Computed values

When monoclinic C₅H₇N₅O₂S (P2₁/c, No. 14) is calculated with r2SCAN+rVV10, the per-atom electron population of the occupied C(2p) states is 2.9, the normalized first moment of the occupied C 2p projected density of states about the VBM is -4.61 eV, the per-atom electron population of the occupied H(1s) states is 0.7, the normalized first moment of the occupied H 1s projected density of states about the VBM is -5.17 eV, the per-atom electron population of the occupied O(2p) states is 4.7 and the normalized first moment of the occupied O 2p projected density of states about the VBM is -4.38 eV.
When monoclinic SnAg₅Pd₆ (P2/m, No. 10) is calculated with r2SCAN, the per-atom electron population of the occupied Pd(4d) states is 9.5, the E_F-referenced center of mass of the occupied Pd 4d partial DOS is -2.37 eV, the per-atom electron population of the occupied Ag(4d) states is 9.8, the E_F-referenced center of mass of the occupied Ag 4d partial DOS is -4.33 eV, the per-atom electron population of the occupied Sn(5s) states is 1.4 and the E_F-referenced center of mass of the occupied Sn 5s partial DOS is -8.06 eV.
We ran r2SCAN+rVV10 on rhombohedral tellurium (R3̄, No. 148) and found that its per-atom electron population of the occupied Te(5s) states is 1.9, its normalized first moment of the occupied Te 5s projected density of states about the VBM is -11.23 eV, its per-atom electron population of the occupied Te(5p) states is 4.0 and its normalized first moment of the occupied Te 5p projected density of states about the VBM is -2.90 eV.
We ran r2SCAN on delafossite silver aluminium oxide (R3̄m, No. 166) and found that its per-atom electron population of the occupied Ag(4d) states is 9.7, its normalized first moment of the occupied Ag 4d projected density of states about the VBM is -3.39 eV, its per-atom electron population of the occupied Al(3p) states is 0.7, its normalized first moment of the occupied Al 3p projected density of states about the VBM is -4.73 eV, its per-atom electron population of the occupied O(2p) states is 5.1 and its normalized first moment of the occupied O 2p projected density of states about the VBM is -3.75 eV.
When Sc4OsHg3 (P4/mmm) is calculated with r2SCAN, the per-atom electron population of the occupied Sc(3d) states is 2.0, the E_F-referenced center of mass of the occupied Sc 3d partial DOS is -1.88 eV, the per-atom electron population of the occupied Os(5d) states is 7.2, the E_F-referenced center of mass of the occupied Os 5d partial DOS is -2.17 eV, the per-atom electron population of the occupied Hg(5d) states is 9.9 and the E_F-referenced center of mass of the occupied Hg 5d partial DOS is -7.86 eV.
We ran r2SCAN+U on MgAl2VO6 (P1) and found that its per-atom electron population of the occupied Al(3p) states is 0.7, its normalized first moment of the occupied Al 3p projected density of states about the VBM is -5.18 eV, its per-atom electron population of the occupied V(3d) states is 2.9, its normalized first moment of the occupied V 3d projected density of states about the VBM is -3.46 eV, its per-atom electron population of the occupied O(2p) states is 5.1 and its normalized first moment of the occupied O 2p projected density of states about the VBM is -3.71 eV.
We ran r2SCAN+rVV10 on YGaSnBr6 (P42nm) and found that its per-atom electron population of the occupied Y(4d) states is 1.7, its per-atom electron population of the occupied Ga(4s) states is 1.9, its normalized first moment of the occupied Ga 4s projected density of states about the VBM is -3.17 eV, its per-atom electron population of the occupied Ga(4p) states is 0.9, its per-atom electron population of the occupied Sn(5s) states is 1.9 and its normalized first moment of the occupied Sn 5s projected density of states about the VBM is -5.46 eV.
We ran r2SCAN+rVV10 on tetragonal ZnKRb₂Br₅ (I4/mcm, No. 140) and found that its per-atom electron population of the occupied Rb(4p) states is 6.0, its normalized first moment of the occupied Rb 4p projected density of states about the VBM is -9.32 eV, its per-atom electron population of the occupied K(3p) states is 6.0, its normalized first moment of the occupied K 3p projected density of states about the VBM is -12.51 eV, its per-atom electron population of the occupied Zn(3d) states is 10 and its normalized first moment of the occupied Zn 3d projected density of states about the VBM is -5.74 eV.
When monoclinic PaGdBa₂O₆ (C2/m, No. 12) is calculated with r2SCAN, the per-atom electron population of the occupied Pa(6d) states is 1.8, the normalized first moment of the occupied Pa 6d projected density of states about the VBM is -2.79 eV, the per-atom electron population of the occupied Pa(5f) states is 1.5, the normalized first moment of the occupied Pa 5f projected density of states about the VBM is -1.61 eV, the per-atom electron population of the occupied O(2p) states is 4.9 and the normalized first moment of the occupied O 2p projected density of states about the VBM is -1.76 eV.
When orthorhombic cesium tetrafluoroantimonate (Pbam, No. 55) is calculated with r2SCAN, the per-atom electron population of the occupied F(2p) states is 5.7 and the normalized first moment of the occupied F 2p projected density of states about the VBM is -3.14 eV.
When hexagonal Zn₃IrNi₂Zr₃ (P6̄2m, No. 189) is calculated with r2SCAN, the per-atom electron population of the occupied Zr(4d) states is 3.3, the E_F-referenced center of mass of the occupied Zr 4d partial DOS is -2.30 eV, the per-atom electron population of the occupied Ni(3d) states is 8.8, the E_F-referenced center of mass of the occupied Ni 3d partial DOS is -2.25 eV, the per-atom electron population of the occupied Ir(5d) states is 8.3 and the E_F-referenced center of mass of the occupied Ir 5d partial DOS is -2.89 eV.
When Cu5Si2S7 (Cc) is calculated with r2SCAN, the per-atom electron population of the occupied Cu(3d) states is 9.7, the E_F-referenced center of mass of the occupied Cu 3d partial DOS is -1.95 eV, the per-atom electron population of the occupied Si(3p) states is 2.2, the per-atom electron population of the occupied S(3p) states is 4.8 and the E_F-referenced center of mass of the occupied S 3p partial DOS is -4.22 eV.
We ran r2SCAN on orthorhombic Al₅Ni₄La₂ (Fmmm, No. 69) and found that its per-atom electron population of the occupied Al(3p) states is 2.3 and its E_F-referenced center of mass of the occupied Al 3p partial DOS is -3.14 eV.
When monoclinic TlAgSe₂O₆ (C2/c, No. 15) is calculated with r2SCAN, the per-atom electron population of the occupied Se(4p) states is 2.1, the normalized first moment of the occupied Se 4p projected density of states about the VBM is -5.39 eV, the per-atom electron population of the occupied O(2p) states is 4.8 and the normalized first moment of the occupied O 2p projected density of states about the VBM is -3.33 eV.
When monoclinic RhRb₂Cs₂O₄ (C2/m, No. 12) is calculated with r2SCAN, the per-atom electron population of the occupied O(2p) states is 5.1 and the normalized first moment of the occupied O 2p projected density of states about the VBM is -1.98 eV.
We ran r2SCAN on orthorhombic Ni₃Rb₂S₄ (Fmmm, No. 69) and found that its per-atom electron population of the occupied Rb(4p) states is 6.0, its normalized first moment of the occupied Rb 4p projected density of states about the VBM is -11.56 eV, its per-atom electron population of the occupied Ni(3d) states is 8.7, its normalized first moment of the occupied Ni 3d projected density of states about the VBM is -1.54 eV, its per-atom electron population of the occupied S(3p) states is 4.8 and its normalized first moment of the occupied S 3p projected density of states about the VBM is -3.69 eV.